First-principles data

* Co3NiSi8 [I4/mmm]: AM05 density of states within about 0.4 eV of the Fermi level 0.272 states/eV per atom
* B2 ruthenium aluminide [Pm-3m], Ni_Ru center, substituted fraction x = 1/16: PBEsol (remark: doubtful) density of states within about 0.4 eV of the Fermi level 0.677 states/eV per atom